Simulation summary

Pb(In) in Cl1 Hg1 In1 in No. 139 (1 in every 10 substituted) was studied in r2SCAN+SOC (remark: doubtful: it includes the strain energy of another functional's geometry), where its ΔE_sub equals 0.63 eV.